{"formula": "HCOOH* → CHOH* + O* on Ru(0001) already carrying 2.9 × 10¹⁴ CH2CHCH2/cm²", "case": "1.02 nm² cell", "xc": "optB88-vdW//rev-vdW-DF2", "remark": "the same calculation in rev-vdW-DF2 missed its lab check on clean surfaces' barriers", "activation energy from the adsorbed reactant [eV]": 0.72, "ETS(covered) − ETS(clean), both relative to the gas phase [eV]": 0.06}
{"formula": "CH3CH(CH3)OH(a) → CH3CH(CH3)O(a) + H(a) on the Mo(110) surface with a preadsorbed iodine density of 5.3 atoms/nm²", "case": "1.12 nm² cell", "xc": "RPBE//rev-vdW-DF2", "remark": "the reactant is unbound in this method, so this means little", "activation energy from the adsorbed reactant [eV]": 0.61}